Simulation summary

rev-vdW-DF2 with spin-orbit coupling predicts that the MoSSe/MoSSe bilayer (AbA BcB, bottom layer Se-Mo-S, top layer S-Mo-Se, both read upward) (stacking listed bottom to top, anions in uppercase) (remark: not checked against measurements) has a vacuum-aligned VBM at Γ (upper-side vacuum) of -4.872 eV, a layer-projected weight of the valence band maximum (VBM) on layer 1 from the bottom of 47 %, a layer-projected weight of the valence band maximum (VBM) on layer 2 from the bottom of 53 %, a conduction band edge at a fraction 0.55 of the path from Γ to K with respect to the vacuum level above the slab of -3.980 eV, a fraction of the CBM probability density in layer 1 from the bottom of 65 % and a fraction of the CBM probability density in layer 2 from the bottom of 35 %.

r2SCAN on r2SCAN+rVV10 geometries gives a Hf atom (in Cl2Hf; bonded to 2 Cl, and to 3 N of the surface) of reacted HfCl4 (split into Cl2Hf (on N and Si) and 2 × Cl (on Si)) on clean β-Si<sub>3</sub>N<sub>4</sub>(10-10) surface (θ = 0.76 nm⁻²) (remark: other products may be lower; less sure, as electrons probably drifted into a level that the hole pulls down) a Bader charge of Hf with the core hole (hole charge included) of 2.30 e and a core-hole-induced increase in the adsorbate's Bader electron count (overestimates CT) of 0.69.

r2SCAN+rVV10 with PBEsol's Born charges and ε∞ gives perovskite (SrTiO<sub>3</sub>)_4 containing 1 substitutional Ba at Sr positions ((001) film at +3% biaxial strain, space group Pmm2, pseudocubic axes a ≤ b, single domain at 0 K and fixed strain) (remark: this method missed its lab check; for one orientation of the dopants; the cell is polar, so this may be a frozen ferroelectric's response; its symmetry isn't settled; omits the quantum motion that keeps real SrTiO3 non-polar) an isotropic average of the static dielectric tensor of 49.7, a static ε<sub>r</sub> perpendicular to the film surface of 65.6, a static dielectric constant along a of 41.8, a b-axis static dielectric constant of 41.8 and a static permittivity parallel to the c axis of 65.6.

r2SCAN+rVV10 gives a C atom (in C3H9OSi; bonded to 3 H and O) of reacted SiMe3(OMe) (split into C3H9OSi (on Al and O) and CH3 (on Al)) on bare, unpassivated (0001) surface of the α polymorph of Al<sub>2</sub>O<sub>3</sub> (θ = 0.73 nm⁻²) (remark: other products may be lower) a carbon–hydrogen bond length of 1.09 Å, a carbon–oxygen bond length of 1.45 Å and a height relative to the topmost heavy atom of the surface before adsorption of 2.8 Å.